{"compound": "baddeleyite-type HfO2", "system": "(H_i + F_O) complex, 3-fold Hf-coordinated O site, mean distance 2.08 Å, total magnetic moment 1 μB for q = -1 and 0 μB for q = -2, metastable configuration for q = -2", "method": "HISS", "remark": "one charge is never the lowest (negative U); such barriers missed their lab check, and real ones can be far lower", "electron capture barrier Eb (classical, CCD, initial charge state q = -1) [eV]": 0.19}